Calculated properties

We ran PBEsol ΔSCF on HSE06 geometries on an O atom (bonded to 1 Al at 1.77 Å and 2 Zr at 1.96 to 2.62 Å; 1.5 Å from the defect's centre; 0.3 Å into the amorphous ZrO2 from the interface) at an O vacancy (charge +2; 1.1 Å into the amorphous Al2O3 from the interface) in a stack of amorphous ZrO2/amorphous Al2O3 heterostructure (remark: atoms' shifts narrowly missed their lab check; one small model of the interface) and found that its EB − ⟨EB⟩ for O 1s (average taken inside the amorphous ZrO2 without the defect) is 0.89 eV, its initial-state component of the O 1s binding-energy shift, referenced to the average peak position inside the pristine a-ZrO2 is 0.48 eV and its screening contribution to the O 1s binding-energy shift with respect to the average inside the a-ZrO2 without the defect is 0.41 eV.
We ran HSE on Hf on Al's site next to O on N's site in wurtzite AlN (P63mc) (charge -1, spin 1/2, about Cs symmetry, nucleus: N with 4 Al at 1.87 to 1.94 Å, 4.12 Å from the atom with the most spin, mean of 2 alike) and found that its ¹⁴N isotropic hyperfine coupling constant is 6.07 MHz, its nitrogen-14 anisotropic hyperfine parameter (A∥ − a)/2 is 0.80 MHz, its ¹⁴N nuclear quadrupole coupling constant is -0.27 MHz, its EFG asymmetry (Vxx − Vyy)/Vzz is 0.55, its spin density integrated over the atom's Voronoi cell is 0.015 electrons and its s-projected spin magnetization within the atom's PAW sphere is 0.002 electrons.